Simulation summary

The $\mathrm{As_{C}}$ defect in C (carbon) (Fd-3m) (charge state +1) was studied in DFT (r2SCAN) (remark: such values missed their lab check), where its mean initial-state C 1s binding energy shift of 4 atoms at 1.8 Å from the defect centre, relative to the pristine crystal equals 0.84 eV and its mean initial-state C 1s binding energy shift of 12 atoms at 2.6 Å from the defect centre, relative to the pristine crystal equals 1.02 eV. The $\mathrm{N_{i}}$–$\mathrm{P_{C}}$ complex in 4H-carborundum (4H phase, q = 0, C lattice site with 4 C–Si distances of 1.88–1.90 Å) was studied in DFT (r2SCAN) (remark: such values missed their lab check), where its initial-state C 1s core-level binding energy shift relative to the pristine crystal for an atom 4.1 Å from the defect center (higher value of 2 inequivalent site types at that distance) equals -0.07 eV.